Calculated properties

| compound | theory | shortest bond from adsorbate Rh to surface Al [Å] | shortest bond from adsorbate Rh to surface Rh [Å] | shortest bond from adsorbate C to surface Rh [Å] | longest Rh-C bond length within the adsorbate [Å] | longest C-C bond length within the adsorbate [Å] |
|---|---|---|---|---|---|---|
| Rh(CH2CHCH2)(CH2CHCH) adsorbed on Al/Rh-terminated RhAl(110) | rev-vdW-DF2 | 2.40 | 2.74 | 2.13 | 2.30 | 1.46 |